Computed values

C4H2N4S4 in C2/c (at 3 GPa) was studied in rVV10 (remark: doubtful), where its reciprocal of the direction-averaged inverse hole effective mass equals 3.092 mₑ.
Sn5CdTe6 in C2/m (+2% biaxial strain in the (001) plane) was studied in BEEF-vdW, where its strain energy Es equals 4.363 meV atom⁻¹ and its ⟨σ∥⟩ (tension positive) equals 1.041 GPa.
RbB3S5 in P1 was studied in HSE06, where its E_form equals -0.71 eV per atom.
Within r²SCAN, MnS in P4_2/mnm is found to have a theoretical band gap of 1.96 eV.
PuSe2 in P4/nmm (+1.5% biaxial strain in the (001) plane, other dimensions held) was studied in MACE-MPA-0 (machine-learned potential), where its strain energy Es equals 5.610 meV atom⁻¹ and its ⟨σ∥⟩ (tension positive) equals 2.495 GPa.
Co2LaMgSb2 in P-3m1 was studied in PET-OMat-S (machine-learned potential), where its lowest optical-branch frequency at the BZ center (negative for an imaginary mode) equals 97.26 cm⁻¹.
Within HSE06, Al4Ga2N3As3 in P3m1 (remark: doubtful: it includes the strain energy of another functional's geometry) is found to have an E_form of -0.46 eV per atom.
Within vdW-DF2, Mo4Hf3N7 in C2/m (on the lattice of Hf3V4N7) is found to have a density of states N(E) averaged over approximately EF ± 0.4 eV of 0.455 states/eV per atom.
Cr3Ta2 in I4/mmm (on the lattice of V2Cr3) was studied in r²SCAN, where its theoretical band gap equals 0.00 eV.
Within r²SCAN, ScNi2Pt2Au in Imm2 (+0.8% biaxial strain in the (001) plane) is found to have a distance from scandium to the furthest atom in its first coordination sphere of 3.141 Å and an ε⊥ (normal to the (001) plane) of -0.820 %.
Within evGW0@PBEsol, monoclinic NbAlO4 in C2/m (+1.5% uniaxial strain along [010], other dimensions held) is found to have a theoretical minimum direct band gap of 6.387 eV.
ordered SnS0.5Se0.125Te0.375 in C2/m (-1% uniaxial strain along [001]) was studied in r²SCAN, where its mean atomic volume equals 27.5 Å³/atom.